Calculated properties

crystal; symmetry; system; method; remark; result
uncovered monoclinic HfO2(-111); -; reaction SiMe2(NMe2)2 → SiMe2(NMe2)* + NMe2* (dissociative adsorption), cell cross-section 1.31 nm² parallel to the surface; r²SCAN+rVV10; "this method missed its lab check on barriers; the saddle may be that of another motion"; "ΔE‡ (from the adsorbed state) 0.37 eV; transition-state energy relative to the separated reactants -1.60 eV; activation energy of the reverse reaction 0.41 eV; E_a,overall (largest energy increase from any state to a later one) 0.37 eV"
a-InGaZnO (In:Ga:Zn = 4:1:1); -; "O atom (bonded to 4 In; 2.99 Å from the defect) at an O vacancy holding one H (charge -1; as H on metal; the missing O was bonded to 2 In and 1 Ga; nearest metals In at 1.7 Å, In at 1.8 Å, In at 2.1 Å, In at 3.0 Å and In at 3.6 Å)"; DFT (r2SCAN); "such values missed their lab check; a learned potential made the glass; it may ionize in a larger cell; metals trap two of the electrons, and in HSE06 such forms are almost never as stable as charge +1"; "¹⁷O C_Q 2.11 MHz; EFG asymmetry parameter η 0.76"
gas-phase reaction Al(CH3CH(CH2)CH3)3 → Al(CH3CH(CH2)CH3)2(CH3) + CH3CHCH2; -; -; ωB97M(2)//PBE0-D3(BJ); not checked against measurements; Δ_rH(298 K) 82.9 kJ mol⁻¹
adlayer of tmeda on Si-terminated CoSi2(111); -; 1.12 nm² cell, tmeda: tetramethylethylenediamine; rev-vdW-DF2; -; "Φ(θ = 0.9 nm⁻²) 3.22 eV; average Bader charge per adsorbate at a coverage of 0.9 nm⁻² 0.00 e; Φ(θ = 1.8 nm⁻²) 3.13 eV; average Bader charge per adsorbate at a coverage of 1.8 nm⁻² -0.04 e; Φ(θ = 2.7 nm⁻²) 2.53 eV; average Bader charge per adsorbate at a coverage of 2.7 nm⁻² -0.05 e"
reaction Al(C2H5)2(EtCp)* → Al(C2H5)2* + (EtCp)* on Al-terminated RuAl(100); -; -; r²SCAN+rVV10//rev-vdW-DF2; this method puts whole depositions too far uphill; reaction energy at infinite separation of the adsorbed species 0.04 eV
magnesium- and hafnium-codoped wurtzite AlN, with 8.33% and 8.33% of cation sites occupied, respectively; -; (0001) thin film under 0% biaxial strain, one quasirandom Al40Mg4Hf4N48 supercell; r²SCAN+rVV10; -; "ECN(Al) 4.0; average bond length of Al 1.896 Å; ECN(Mg) 4.0; average bond length of Mg 2.053 Å; ECN(Hf) 4.0; average bond length of Hf 2.038 Å"
decomposition of adsorbed Al(N(CH3)2)F to surface-bound Al(N(CH3)2) and an adsorbed fluorine atom on the Al/Rh-terminated (110) surface of RhAl; -; -; optB88-vdW//rev-vdW-DF2; this method puts whole depositions too far uphill; reaction energy at infinite separation of the adsorbed species 1.04 eV
hydrogen-terminated Si(001)-2×1 surface; -; reaction SiCl2(g) + H* → SiHCl2* (insertion in a surface bond) at a surface Ge atom next to Ge, cell cross-section 2.36 nm² parallel to the surface; RPBE//r²SCAN+rVV10; not checked against measurements; "E_ads before reaction (negative = bound) 0.21 eV; reaction energy relative to the separated reactants -1.22 eV"
bare (0001) face of ruthenium; -; "reaction [CHO2]* + Hf(NMe2)4 → NMe2* + [CHO2]Hf(NMe2)3* (Hf(NMe2)4 = tetrakis(dimethylamido)hafnium) at a full inhibitor layer of HCOOH (bound by HCOOH → CHO2* + ½ H2; 7.6 per nm²), less one molecule per cell,, 1.57 nm² supercell, gas pressure 10 Pa"; transition-state theory on optB88-vdW//r²SCAN+rVV10; "not checked against measurements; from a constrained structure, not a true saddle; with estimated vibrations"; log10(k/s⁻¹) from the adsorbed state at 250 °C -5.5
amorphous InGaZnO4; -; "O atom (neighbours Ga at 1.85 Å (which has 4 O), Zn at 1.87 Å (3 O), In at 2.27 Å (6 O), In at 2.39 Å (6 O); 3.02 Å from the defect) at an O vacancy (charge 0; the missing O was bonded to 2 Ga and 1 Zn; nearest metals Ga at 1.6 Å, Ga at 1.6 Å, Zn at 2.0 Å, Zn at 3.8 Å and In at 3.8 Å), 1 eV broadening, energy scale calibrated to ZnO's measured peak"; r²SCAN with a full core hole; "such values missed their lab check; a learned potential made the glass"; O K-edge XAS peak position (5th of 5 peaks) 546.8 eV
alpha-quartz SiO2; P3221; As on Si's site next to interstitial F, charge -1, spin 1/2, about C1 symmetry, nucleus: O with 1 Si at 1.60 Å and 1 As at 1.86 Å, 1.86 Å from the atom with the most spin; hybrid DFT (HSE06); this charge is never the stable one; atomic p spin population ρ_p (PAW sphere) 0.104 electrons
aqueous conversion of [Ta(NO3)(OH)4(H2O)] (octahedral, singlet, ligand bound by 1 O) to [Ta(NO3)(OH)4(H2O)] (pentagonal bipyramidal, singlet, ligand bound by 2 O); -; ligand, in any protonation state: nitrate; ωB97M-V/SMD//B3LYP-D4 with 12 explicit outer waters and a learned potential's vibrations; "not checked against measurements; unsure by about 10 kJ/mol"; standard ΔG at 25 °C 10.0 kJ mol⁻¹